Simulation summary

Q: What does r2SCAN-L give for Cr4SnS8 [F-43m] (spins up-up-down-down)?
A: The total magnetic moment per atom is 0.0 μB/atom.

Task: estimate the DFT-HSE06 result for Mo$_4$Co$_2$Ta$_3$ [P-3m1] (at the lattice parameters of Ta$_3$W$_2$Mo$_4$).
Answer: total magnetic moment per atom 0.5 μB/atom

Task: estimate the DFT-PBEsol result for CoV [Pm-3m].
Answer: total magnetic moment per atom 0.9 μB/atom

Task: estimate the HSEsol result for Ga$_2$MnSbO$_8$ [Cmmm] (under an applied pressure of 10 GPa).
Answer: total magnetic moment per atom 0.2 μB/atom